formula; symmetry; system; theory; computed bandgap energy [eV]
NbTa2SbO10; Pm; under biaxial strain of +4.5% in the (010) plane, other dimensions fixed; PBE0@PBE; 4.00
HgCd2Mg3Se6; P3m1; -; HSE06 hybrid DFT; 1.61